First-principles data

Crystal, Space group, System, Method, Remark, Result
gaseous SiH2I, -, -, ωB97M-V//ωB97X-D3(BJ), -, ground-state spin degeneracy 2S+1 2
the bcc V(110) / fcc Cu(111) junction, -, "listed from the bottom up, matched at 5:6 surface cells, strained by up to 1.9%, each crystal's close-packed rows turned from the last one's by 19°", RPBE, the same calculation in r2SCAN missed its lab check; an idealized interface, work of adhesion between lower V and upper Cu 2.75 J/m^2
dissociation of adsorbed CH3CHCH into CH2CHCH* and H* on Si-terminated CoSi2(111), -, -, r2SCAN+rVV10//rev-vdW-DF2, the same calculation in rev-vdW-DF2 missed its lab check, barrier height from the adsorbed reactant to the transition state 1.35 eV
gas-phase reaction MoMe6 + H2O → MoMe5(OH) + CH4, -, -, CCSD(T)//PBE0-D3(BJ), not checked against measurements, "reaction enthalpy change, ΔH_rxn (298 K) -125.0 kJ/mol"
aqueous cleavage of the Si-Si bond of Si(AsH2)(SiH3)(OH)-SiH3 (a cluster model of silicon with arsenic) by F⁻, -, "explicit solvation by 3 further H2O, 1 mol dm⁻³ etchant, by an associative mechanism", PBE0-D3(BJ)/SMD//B3LYP-D4, this method missed its lab check, "overall free-energy barrier ΔG‡ (25 °C, largest climb from the reactants or any earlier minimum) 76.5 kJ/mol; log10 of the Eyring rate constant per bond (s⁻¹) at 25 °C and 1 M etchant -0.6"
a Ga vacancy with added H near the interface of amorphous SiO2 on amorphous InGaZnO4, -, 2.6 Å into the amorphous InGaZnO4 from interface 1, HISS, one site in one model; not checked against measurements, energy gain on capture of a free H atom (positive if bound) without change of the charge state 0 5.43 eV
N occupying the oxygen site in amorphous 4:1:1 In-Ga-Zn oxide, -, "O site originally coordinated by four In atoms at 2.12, 2.15, 2.17 and 2.20 Å", r²SCAN, "a learned potential made the glass; not checked against measurements, and a related check on crystals missed; one site in one model", "ΔE for filling V_O with ½N2 (q = 0 → -1, EF = E_CBM, negative if favorable) 0.84 eV; ΔE for filling V_O with ½N2 (q = +2 → -1, EF = E_CBM, negative if favorable) 2.33 eV"
SiH2(NHtBu)2 adsorbed on α-cristobalite SiO2(101) with 4.9 Si-CH3 per nm², -, "coverage 0.61 per nm², intact", RPBE-D3//r2SCAN+rVV10, not checked against measurements, ΔE_ads (negative means binding) -0.56 eV
"asymmetric 24.7° tilt grain boundary about [110], (-6 6 5)/(-7 7 1) in bcc Mo", -, -, r²SCAN, -, area-normalized excess volume 0.25 Å; minimum Mo-Mo distance 2.39 Å
adlayer of Cp on Al-terminated γ-TiAl(110), -, simulation cell of 1.37 nm² in the surface plane, rev-vdW-DF2, -, Φ at 0.7 adsorbates per nm² 4.24 eV; mean atoms-in-molecules (Bader) net charge per adsorbate at 0.7 per square nanometre -0.75 e; Φ at 1.5 adsorbates per nm² 4.24 eV; mean atoms-in-molecules (Bader) net charge per adsorbate at 1.5 per square nanometre -0.75 e; Φ at 2.2 adsorbates per nm² 4.33 eV; mean atoms-in-molecules (Bader) net charge per adsorbate at 2.2 per square nanometre -0.75 e
free-standing rutile (P42/mnm) SnO2(101) slab with 6 cation layers, -, with 1 × (3 O → 2 N) substitution on each surface per 27 Å² cell, LDA on r2SCAN+rVV10 geometries, not checked against measurements, "surface energy σ (mean of both faces, relative to the crystal and free NH3 and H2O at 0 K) 4.05 J/m^2; energy relative to the bulk rutile (P42/mnm) phase and free NH3 and H2O at 0 K 1146.6 meV per cation; formation energy from the clean slab per 2 N substituted for 3 O (NH3 consumed, H2O released, negative if exothermic) 3.824 eV; unsigned vacuum potential jump ΔV_vac between opposite faces 0.00 eV"
a-HfO2 with a surface OH coverage of 6.7 per nm², -, "reaction Hhfac → hfac* + H* (by O-H scission; Hhfac = hexafluoroacetylacetone (enol)), surface cell area 1.19 nm², p = 10 Pa", transition-state theory on r2SCAN+rVV10, "this method missed its lab check on sticking probabilities; no saddle was found; one patch of a glass that a learned potential made; the product can fall back, so it assumes a further step that takes 1 s", "log10 of the net rate per site in s⁻¹ at 150 °C, ignoring competing reactions 4.2; log10 of the net rate per site in s⁻¹ at 250 °C, ignoring competing reactions 2.0; log10 of the net rate per site in s⁻¹ at 350 °C, ignoring competing reactions -0.6; log10 of the net rate per site in s⁻¹ at 450 °C, ignoring competing reactions -2.5"
gaseous Sn(OMe)3, -, name: trimethoxotin, ωB97M-V without VV10//ωB97X-D3(BJ), -, permanent dipole moment (PDM) 1.11 D
*Rh(CH2CHCH2) → *Rh(CH2CHCH) + *H over Rh(111), -, -, rev-vdW-DF2, this method puts whole depositions too far uphill, ΔE_rxn (species adsorbed separately) -0.21 eV
elemental silicon (Si), -, "beryllium at a substitutional site, 1×10²⁰ cm⁻³ of defects in the -2 charge state, neglecting phonon-carrier scattering", HSE06 (partly with r2SCAN force constants) + T-matrix and Boltzmann transport, the same calculation in r2SCAN missed its lab check on dopants that give free carriers, lattice thermal conductivity at 300 K with a boundary scattering length of 20 nm 16.4 W m-1 K-1; lattice thermal conductivity at 300 K with a boundary scattering length of 100 nm 38.3 W m-1 K-1; lattice thermal conductivity at 300 K with a boundary scattering length of 1000 nm 74.4 W m-1 K-1
monoclinic P21/c Hf0.5Zr0.5O2 co-doped with Al (6.25%) and Ta (6.25%) on the cation sublattice, -, "polar-phase (001) in-plane lattice, ε∥ = -2%, this phase in its lowest-energy epitaxial orientation, single quasirandom Hf14Zr14Al2Ta2O64 supercell", r2SCAN+rVV10, -, crystallographic density 8.137 g/cm3; effective polar optical phonon frequency 360 cm-1
orthorhombic Rh2Si(011) slab, Pnma, "outer planes as cut: Rh2/Rh2/Rh2/Si2 at depths of 0.0/0.4/1.3/1.4 Å, axes: 5.5 × 3.9 × 7.4 Å", rev-vdW-DF2, not checked against measurements, work function φ 5.00 eV
zinc monoxide (ZnO), -, "nitrogen incorporated on the oxygen sublattice, μ_tot(q = +1) = 2 μB, μ_tot(q = 0) = 1 μB", DD-r2SCAN, one charge is never the lowest (negative U), mass-weighted lattice relaxation ΔQ between the +1 and 0 charge states 3.13 amu^½ Å; maximum ionic displacement between the +1 and 0 charge states 0.21 Å
bare TiN(100) surface, -, "ordered monolayer of the phosphonic acid C12H27O3P (R-PO(OH)2 → RPO3H* + ½ H2, R = dodecyl), areal density 3.2 nm⁻², 2-molecule supercell", rev-vdW-DF2, this kind of calculation missed its lab check; such tilts were far too large, tail tilt ⟨θ⟩ from the surface normal 56 °
the aqueous cleavage of the Si-Si bond of Si(OH)3-SiH3 (a cluster model of silicon) by HO2⁻ (keeping its O-O bond), -, "3 further explicit waters, etchant at 1 mol/L, associative path", DLPNO-CCSD(T)/CBS//B3LYP-D4 plus ωB97M-V/SMD solvation, this method missed its lab check; the change with temperature is unreliable, log10 of the Eyring rate constant per bond (s⁻¹) at 80 °C and 1 M etchant 5.5
isolated Sc atom on suspended single-layer h-BN with a V_B defect whose 3 nearest-neighbour atoms are replaced by O, -, -, rev-vdW-DF2 on r2SCAN+rVV10 geometries, not checked against measurements, activation energy for penetration of the sheet from the site where it lands 1.82 eV
InGaZnO4 in the amorphous state, -, "In atom (neighbours O at 2.09, 2.12, 2.21, 2.22, 2.24 and 2.25 Å; nearest metal Zn at 2.97 Å; 6.19 Å from the defect) at an O vacancy (charge +1; the missing O was bonded to 2 Ga and 1 Zn; nearest metals Ga at 2.3 Å, Zn at 2.7 Å, Ga at 3.2 Å, Ga at 3.3 Å and Zn at 3.5 Å)", HSE06 on r2SCAN geometries, not checked against measurements; a learned potential made the glass; this method's Ga and In couplings were 30 to 70% too small in two measured radicals; the isotropic part lacks core polarization; this form is never the stable one in HSE06, ¹¹⁵In Fermi contact hyperfine coupling 34.1 MHz; principal value of A(¹¹⁵In) with the smallest magnitude 33.3 MHz; intermediate-magnitude principal value of the ¹¹⁵In hyperfine tensor 33.4 MHz; ¹¹⁵In hyperfine interaction along the principal axis of strongest coupling 35.5 MHz
amorphous Al2O3 surface at a coverage of 7.2 OH per nm², -, "F atom (bonded to Al of the surface; accepting an H bond from O; one of 2 alike) of reacted ClF3 (split into ClFO (with O from the slab, with no bond to the surface) and 2 × F (on Al)), surface concentration Γ = 0.90 nm⁻²", r2SCAN+rVV10, "one small patch, and a learned potential made the glass; the surface is metastable, as it has a lower form; other products may be lower", interatomic distance of the F-Al bond (adsorbate to substrate) 1.87 Å; H···acceptor distance of the hydrogen bond accepted from O 2.11 Å; height above the topmost non-hydrogen atom of the adsorbate-free surface -1.7 Å
4H-SiC, P63mc, "Au on Si's site, 4H polytype, hexagonal (h) Si site, neutral, 3 unpaired electrons, 1e20 defects/cm³, averaged over directions", HSE06 (partly with r2SCAN force constants) + T-matrix and Boltzmann transport, "the same calculation in r2SCAN missed its lab check; leaves out scattering by the defect's spin or reorientation; from a small supercell, whose images affect the defect strongly", lattice thermal conductivity at 300 K with a boundary scattering length of 20 nm 26.1 W m-1 K-1; lattice thermal conductivity at 300 K with a boundary scattering length of 100 nm 57.2 W m-1 K-1; lattice thermal conductivity at 300 K with a boundary scattering length of 1000 nm 91.1 W m-1 K-1